First-principles data

| compound | symmetry | system | method | result |
|---|---|---|---|---|
| Hf2GeTiO8 | No. 111 | - | r2SCAN | calculated lowest direct bandgap 3.306 eV |
| ordered InP0.5As0.5 | No. 115 | ε_biax = -1% in the (110) plane | PET-OMAD-S (machine-learned potential) | softest optical mode frequency at q = 0 (negative if unstable) 56.43 cm⁻¹ |
| Cr4Ga13Si4 (chromium gallium silicide) | No. 216 | - | PBE | E_f -0.07 eV atom⁻¹ |
| intermetallic CuCoPtNi | No. 47 | ε_biax = -0.75% in the (100) plane | LDA | DOS at EF 1.383 states/eV per atom; average vF 2.603 10⁵ m/s; spin polarisation of the electronic states near the Fermi level -59.15 %; highest spin magnetic moment among all atomic sites 1.600 μ_B; E_strain 0.994 meV per atom; ⟨σ∥⟩ (tension positive) -1.980 GPa |
| ordered Sc0.5Al0.5N | No. 123 | ε_biax = -0.8% in the (110) plane | LDA | cell volume per atom 9.6 Å³ per atom |
| GeBi3SbSe7 | No. 156 | - | LDA | softest optical mode frequency at q = 0 (negative if unstable) 19.27 cm⁻¹ |
| ScLuO3 (scandium lutetium oxide) | No. 156 | uniaxially strained by -2% along [1-100] | PET-OMat-S (machine-learned potential) | E_strain -0.513 meV per atom; axial stress under uniaxial loading (tensile positive) 0.299 GPa |
| ordered Mg0.2Zn0.8Se | No. 160 | - | SevenNet-l3i5 (machine-learned potential) | C44 15.52 GPa |
| intermetallic CuBi | No. 194 | uniaxially strained by +2.4% along [1-100] | PET-MAD-S 1.6 (machine-learned potential) | softest optical mode frequency at q = 0 (negative if unstable) 53.17 cm⁻¹ |
| KLaZr2O6 (potassium lanthanum zirconium oxide) | No. 121 | -3.6% biaxial (001) strain at constant perpendicular cell length | PBEsol | electron band mass 1.08 m0 |
| intermetallic RuCoSn2 | No. 191 | - | r2SCAN | total magnetic moment per atom 0.51 μ_B/atom |
| GeZnO2 | P21/m | - | HSE06 | calculated band gap Eg 1.92 eV |